## Sc2CrGaC [P4/mmm]
r2SCAN results
interband ε2 (3 eV): 16
interband ε2 (5 eV): 8.2

## Ca2C2At [C2/c]
r2SCAN results
interband ε2 (0.5 eV): 0.82
interband ε2 (0.75 eV): 2.8
interband ε2 (1 eV): 8.0
interband ε2 (1.25 eV): 3.4
interband ε2 (1.5 eV): 2.0
interband ε2 (2 eV): 1.4